[DFT-HSE06] silicon vacancy close to the Si(111)/SiO2 interface, 4.7 Å on the Si side of interface 2, site bonded to 4 Si atoms (remark: one site in one model; one charge is only metastable; this method missed its lab check): optical (vertical) transition level ε_opt(+1→0) above the valence band edge of Si = 0.19 eV, E_relax after vertical transition (+1 → 0) = 0.29 eV, total mass-weighted displacement, +1/0 = 5.3 amu^½ Å
[DFT-HSE06] V_O defect in the interface region of HfSiO4 on Si(001), amorphous HfSiO4 side, 5.6 Å from Si/HfSiO4 interface 1 at the upper Si(001) face, site with 1 Hf and 1 Si as bonded neighbors (remark: one site in one model; one charge is only metastable; this method missed its lab check; includes rebonding): optical (vertical) transition level ε_opt(+1→0) above the valence band edge of Si = 1.47 eV, E_relax after vertical transition (+1 → 0) = 1.76 eV, total mass-weighted displacement, +1/0 = 10.0 amu^½ Å